First-principles data

We ran binary-encounter-Bethe (BEB) theory on G0W0 levels//ωB97X-D3(BJ) on gaseous MnCp(NH2) (name: amido(cyclopentadienyl)manganese) (remark: not checked against measurements) and found that its maximum total electron ionization cross section σ_max is 18.9 Å² and its electron kinetic energy at the ionisation cross-section peak (E_peak) is 76 eV.
When gaseous [MgBr2]2 (name: magnesium dibromide dimer) is calculated with binary-encounter-Bethe (BEB) theory on G0W0 levels//ωB97X-D3(BJ) (remark: this method missed its lab check), the maximum total electron ionization cross section σ_max is 21.3 Å².
We ran binary-encounter-Bethe (BEB) theory on G0W0 levels//ωB97X-D3(BJ) on gaseous TiCl3(NEt2) (name: trichloro(diethylamido)titanium) (remark: not checked against measurements) and found that its maximum total electron ionization cross section σ_max is 27.4 Å² and its electron kinetic energy at the ionisation cross-section peak (E_peak) is 72 eV.
We ran binary-encounter-Bethe (BEB) theory on G0W0 levels//ωB97X-D3(BJ) on gaseous CF3OCF=CF2 (name: perfluoro(methyl vinyl ether)) (remark: this method missed its lab check) and found that its maximum total electron ionization cross section σ_max is 12.7 Å².
When gaseous As(O)H (name: hydridooxoarsenic) is calculated with binary-encounter-Bethe (BEB) theory on Hartree-Fock orbitals with an ωB97M-V threshold (remark: this method missed its lab check), the maximum total electron ionization cross section σ_max is 5.34 Å².
We ran binary-encounter-Bethe (BEB) theory on Hartree-Fock orbitals with an ωB97M-V threshold on gaseous AlH2(tBu) (name: (tert-butyl)dihydridoaluminium) (remark: this method missed its lab check) and found that its maximum total electron ionization cross section σ_max is 14.7 Å².
When gaseous SiMe2(nPr) (name: dimethyl(propyl)silicon) is calculated with binary-encounter-Bethe (BEB) theory on Hartree-Fock orbitals with an ωB97M-V threshold (remark: this method missed its lab check), the maximum total electron ionization cross section σ_max is 17.6 Å².
We ran binary-encounter-Bethe (BEB) theory on G0W0 levels//ωB97X-D3(BJ) on gaseous Ru(CO)4(PF3) (name: tetracarbonyl(trifluorophosphine)ruthenium) (remark: not checked against measurements) and found that its maximum total electron ionization cross section σ_max is 23.0 Å² and its electron kinetic energy at the ionisation cross-section peak (E_peak) is 95 eV.
When gaseous WF(OH) (name: fluoro(hydroxo)tungsten) is calculated with binary-encounter-Bethe (BEB) theory on G0W0 levels//ωB97X-D3(BJ) (remark: not checked against measurements; a ground state's spin is unsure), the maximum total electron ionization cross section σ_max is 9.18 Å² and the electron kinetic energy at the ionisation cross-section peak (E_peak) is 76 eV.
When gaseous GaCl(OH) (name: chloro(hydroxo)gallium) is calculated with binary-encounter-Bethe (BEB) theory on Hartree-Fock orbitals with an ωB97M-V threshold (remark: this method missed its lab check), the maximum total electron ionization cross section σ_max is 7.66 Å².
We ran binary-encounter-Bethe (BEB) theory on G0W0 levels//ωB97X-D3(BJ) on gaseous SbOBr2 (name: dibromooxoantimony) (remark: this method missed its lab check) and found that its maximum total electron ionization cross section σ_max is 14.0 Å².
We ran binary-encounter-Bethe (BEB) theory on G0W0 levels//ωB97X-D3(BJ) on gaseous TaCl3(OtBu) (name: (tert-butoxo)trichlorotantalum) (remark: not checked against measurements) and found that its maximum total electron ionization cross section σ_max is 27.9 Å² and its electron kinetic energy at the ionisation cross-section peak (E_peak) is 72 eV.
We ran binary-encounter-Bethe (BEB) theory on G0W0 levels//ωB97X-D3(BJ) on gaseous RuCl(CO) (name: carbonylchlororuthenium) (remark: not checked against measurements; a ground state's spin is unsure) and found that its maximum total electron ionization cross section σ_max is 12.5 Å² and its electron kinetic energy at the ionisation cross-section peak (E_peak) is 76 eV.
When gaseous GeHI (name: iodogermylene) is calculated with binary-encounter-Bethe (BEB) theory on Hartree-Fock orbitals with an ωB97M-V threshold (remark: this method missed its lab check), the maximum total electron ionization cross section σ_max is 9.89 Å².
When gaseous Co(NMe2)2 (name: bis(dimethylamido)cobalt) is calculated with binary-encounter-Bethe (BEB) theory on G0W0 levels//ωB97X-D3(BJ) (remark: not checked against measurements), the maximum total electron ionization cross section σ_max is 21.8 Å² and the electron kinetic energy at the ionisation cross-section peak (E_peak) is 78 eV.
We ran binary-encounter-Bethe (BEB) theory on G0W0 levels//ωB97X-D3(BJ) on gaseous Cr(OH) (name: hydroxochromium) (remark: not checked against measurements) and found that its maximum total electron ionization cross section σ_max is 7.07 Å² and its electron kinetic energy at the ionisation cross-section peak (E_peak) is 86 eV.